[r²SCAN] antifluorite Na2Se (Fm-3m): density = 2.666 g/cm³, mean distance to the nearest neighbour = 2.935 Å, lattice constant a = 6.778 Å, mean distance from the Na site to its 4 nearest neighbours = 2.935 Å; vs measured: density = 2.6 g/cm³, a = 6.809 Å (antifluorite)